Computed values

Compound  Symmetry  Method  Result
Rb6OBr4  R-3c  HSE06  computed least direct gap 2.86 eV
Y7ScPd40Sn8  I4/mmm  r²SCAN  magnetic moment 0.00 μB/atom